DFT results

1. tetragonal RuMoV(0 0 1) surface in No. 129, 9.2 Å film: r²SCAN mean NN distance 2.529 angstrom, slab thickness between the outermost nuclei 7.268 angstrom, minimum nearest-neighbour distance 2.474 angstrom
2. monoclinic SnGe2SeTe2(0 1 0) surface in No. 8, 4.2 Å film: PBEsol (remark: doubtful: the k-mesh, or the interpolation on it, may be too coarse) mean NN distance 2.775 angstrom, slab thickness between the outermost nuclei 2.482 angstrom, minimum nearest-neighbour distance 2.749 angstrom
3. cubic CuNiYMg(1 1 0) surface in No. 216, 6.9 Å film: r²SCAN mean NN distance 2.682 angstrom, slab thickness between the outermost nuclei 4.767 angstrom, minimum nearest-neighbour distance 2.575 angstrom
4. tetragonal GaRuZrSc(1 1 0) surface in No. 99, 9.2 Å film: r²SCAN mean NN distance 2.748 angstrom, slab thickness between the outermost nuclei 7.278 angstrom, minimum nearest-neighbour distance 2.579 angstrom
5. hexagonal ordered InP0.5As0.5(11-20) surface in No. 187, 5.8 Å film: r²SCAN mean NN distance 2.571 angstrom, slab thickness between the outermost nuclei 4.619 angstrom, minimum nearest-neighbour distance 2.504 angstrom
6. Mo2CoNi2Si4 in P-3m1, (11-20) surface, 5.6 Å film: r²SCAN mean NN distance 2.298 angstrom, slab thickness between the outermost nuclei 3.968 angstrom, minimum nearest-neighbour distance 2.239 angstrom
7. CdSiSb2, film with its surfaces parallel to the (110) planes, about 9 Å thick (on the ordered crystal's own axes), with As for the outermost Sb: PBEsol mean NN distance 2.526 angstrom, vertical distance between the top and bottom atoms 7.288 angstrom, nearest-neighbour distance from a substitution site to the rest of the slab 2.274 angstrom
8. Ba2MgAl2As4 in C2/m, (010) surface, 8.1 Å film: r²SCAN mean NN distance 2.596 angstrom, slab thickness between the outermost nuclei 6.314 angstrom, minimum nearest-neighbour distance 2.284 angstrom
9. ScCoC2 in P4/nmm, (100) surface, 15.0 Å film: r²SCAN mean NN distance 1.746 angstrom, slab thickness between the outermost nuclei 13.41 angstrom, minimum nearest-neighbour distance 1.335 angstrom
10. MnP-type NiSi in Pnma, (001) surface, 5.5 Å film: r²SCAN mean NN distance 2.224 angstrom, slab thickness between the outermost nuclei 3.926 angstrom, minimum nearest-neighbour distance 2.196 angstrom
11. trigonal WMnBaO6(11-20) surface in No. 149, 7.6 Å film: HSE06 mean NN distance 1.892 angstrom, slab thickness between the outermost nuclei 7.264 angstrom, minimum nearest-neighbour distance 1.669 angstrom
12. hexagonal elemental manganese (Mn) in No. 194, (10-10)-oriented surface, 8.5 Å film: PBEsol (remark: doubtful) mean NN distance 2.392 angstrom, slab thickness between the outermost nuclei 7.665 angstrom, minimum nearest-neighbour distance 2.383 angstrom